First-principles data

Y2ThRu6 (space group C2/m, no. 12) by r²SCAN (remark: the magnetic order is undecided) => largest atomic moment 0.35 μB, magnetisation 0.01 T, size of the spin polarisation at Fermi level 14 %, lead of parallel spins over the best other order -0.4 meV per magnetic atom
La2Hf2O5S2 (space group I4/mmm) by Boltzmann equation in r²SCAN => share of the lattice thermal conductivity that is tunnelling between modes at 300 K by the Boltzmann equation in r2SCAN 2.64 %, ratio of the best direction's lattice thermal conductivity to the worst's at 300 K by the Boltzmann equation in r2SCAN 2.45, lattice thermal conductivity in its worst direction at 300 K by the Boltzmann equation in r2SCAN 4.86 W/(m K), mean width of the phonons, as a share of their frequency, at 300 K by the Boltzmann equation in r2SCAN 1.62 %, mean lattice thermal conductivity in r2SCAN at 300 K 9.6 W/(m K)
Cd2Se7O16 (space group P1, no. 1) by r²SCAN => bulk modulus 21 GPa
Al5CN4(0001) (space group R3m, no. 160) by r²SCAN => surface energy 2.12 J/m²
CdAs2 (space group C2221), (110) surface by r²SCAN => ionization potential 4.75 eV
Os2AlSi2 (space group I4/mmm, no. 139) by vdW-DF-cx => volume 13.4 Å³ per atom
gadolinium ferrite perovskite by HSE06, on the structure from r²SCAN => electronic permittivity in HSE06 5.13
TiAu3 (space group Pmmn, no. 59), start: r²SCAN by G0W0@r²SCAN => lifetime of electrons at 2 eV by G0W0 1.5 fs, inelastic mean free path of electrons at 2 eV by G0W0 0.9 nm, lifetime of holes at 2 eV by G0W0 6.7 fs, inelastic mean free path of holes at 2 eV by G0W0 3.1 nm, inelastic mean free path of electrons at 5 eV by G0W0 0.8 nm
Hf3TiNi2 (space group Fd-3m) by r²SCAN, from the Fermi surface => mean plasma frequency 2.21 eV
YbNiSi2(131) (space group Cmcm, no. 63), non-spin-polarized by r²SCAN => work function 4.03 eV
V3SbO10 (space group Pc) by HSE => calculated band gap 3.09 eV
metaboric acid (space group C2, no. 5) by r²SCAN => static dielectric constant 6.5 [measured: HBO2 (HBO2-II, P21/c): static permittivity = 4.21 (ceramic, 94.7% dense, cold sintered, microwave frequency)]
Na2CuSb (space group Cmcm), temperature: 600, bands: hse06, carriers: holes, doping: 19 by perturbation theory (r²SCAN) => electronic permittivity, as AMSET was given it 10.0
nitrogen(III) fluoride (space group R-3, no. 148) by HSE => calculated least direct gap 9.19 eV
PdSeS (space group P2_12_12_1, no. 19), temperature: 300, bands: hse06, carriers: electrons, doping: 19 by perturbation theory (r²SCAN) => electronic permittivity, as AMSET was given it 13.2
Mn2PdRhTe2 (space group P-4m2, no. 115) by r²SCAN => calculated band gap 0.00 eV
NaSr2Y2AsS4 (space group C2/m), (31-2) surface by r²SCAN => ionization potential 3.88 eV
Rb2MgBr4 (space group I4/mmm, no. 139) by HSE => calculated least direct gap 5.29 eV, calculated band gap with spin-orbit coupling 4.95 eV
Zr3Al (space group Pm-3n, no. 223) by r²SCAN => formation energy -0.26 eV per atom
Sn2As5 (space group C2/m, no. 12) by HSE => calculated band gap 1.02 eV
W3Mo(310) (space group Pm-3n, no. 223) by r²SCAN => surface energy 3.57 J/m²
SnN2(100) (space group Pa-3, no. 205) by r²SCAN => ionization potential 4.24 eV
LiBa2GaP2Se (space group I-4m2), (107) surface by r²SCAN (remark: may be polar) => surface energy 0.60 J/m²
HgGaAlSiAs4 (space group P-42_1m, no. 113) by Boltzmann equation in r²SCAN+rVV10 => share of the lattice thermal conductivity that is tunnelling between modes at 300 K by the Boltzmann equation in r2SCAN 1.96 %, ratio of the best direction's lattice thermal conductivity to the worst's at 300 K by the Boltzmann equation in r2SCAN 1.30, lattice thermal conductivity in its worst direction at 300 K by the Boltzmann equation in r2SCAN 5.26 W/(m K), mean width of the phonons, as a share of their frequency, at 300 K by the Boltzmann equation in r2SCAN 0.91 %, mean lattice thermal conductivity at 300 K by the Boltzmann equation in r2SCAN 6.31 W/(m K), mean lattice thermal conductivity in r2SCAN with dispersion forces at 300 K in grains of 50 nm 2.6 W/(m K)